Simulation summary

Within AM05, orthorhombic lithium gallium disulfide in Amm2, No. 38 (remark: doubtful: the gap is so narrow that the bands may be inverted) is found to have an average electron effective mass of 0.23 mₑ.
rhombohedral Zn<sub>3</sub>Hg<sub>2</sub>S<sub>5</sub> in R3m, No. 160 was studied in DFT (PBEsol), where its average electron effective mass equals 0.08 mₑ.
triclinic C<sub>6</sub>H<sub>12</sub>Cl<sub>2</sub>HgN<sub>4</sub>S<sub>3</sub> in P-1, No. 2 was studied in r2SCAN+rVV10, where its average electron effective mass equals 1.86 mₑ.
Within DFT (r2SCAN), trigonal MgAs<sub>2</sub>O<sub>6</sub> in P-31m, No. 162 is found to have an average electron effective mass of 0.38 mₑ.
Within DFT-LDA, tetragonal Zn<sub>4</sub>MgSTe<sub>4</sub> in I-4m2, No. 119 (under uniaxial strain of +4.5% in the [110] direction, other dimensions fixed) is found to have an average electron effective mass of 0.09 mₑ.
Within hybrid DFT (HSE06), monoclinic Ag<sub>2</sub>C<sub>2</sub>N<sub>2</sub>SeS in Pm, No. 6 is found to have an average electron effective mass of 0.51 mₑ.
InAlS2Se in Cmc21 was studied in DFT-LDA, where its average electron effective mass equals 0.23 mₑ.
Within SOGGA, CdZn3Se3Te in R3m (on the lattice of MgZn3Se3Te) is found to have an average electron effective mass of 0.07 mₑ.
Cs4AuI2Cl in P-1 was studied in DFT (PBEsol) (remark: doubtful), where its average electron effective mass equals 0.66 mₑ.
Within LAK, triclinic C<sub>18</sub>H<sub>10</sub>Cl<sub>2</sub>O<sub>2</sub>S<sub>2</sub> in P-1, No. 2 (remark: doubtful) is found to have an average electron effective mass of 5.26 mₑ.
Within DFT-LDA, monoclinic SrClI in C2/m, No. 12 (cell parameters taken from CaClI) is found to have an average electron effective mass of 0.62 mₑ.
triclinic C<sub>16</sub>H<sub>4</sub>Br<sub>4</sub>N<sub>4</sub> in P-1, No. 2 (+1.2% biaxial strain parallel to (100)) was studied in rVV10 (remark: doubtful), where its average electron effective mass equals 2.99 mₑ.